columbium (Im-3m), Pd diffusing interstitially by RPBE on r2SCAN geometries (remark: the same calculation in r2SCAN missed its lab check) → E_saddle,max − E_sub 3.49 eV